{"formula": "Hg₂SrO₂Cl₂", "sg": "P2₁/c, #14", "case": "at 300 K", "xc": "r²SCAN", "lattice thermal conductivity [W/(m K)]": 1.1, "isotopically pure lattice thermal conductivity [W/(m K)]": 1.1, "lattice thermal conductivity in 100 nm grains [W/(m K)]": 0.84, "lattice thermal diffusivity [mm²/s]": 0.59, "isochoric heat capacity [MJ/(m³ K)]": 1.81, "heat capacity weighted anharmonic linewidth percent of frequency": 3.1}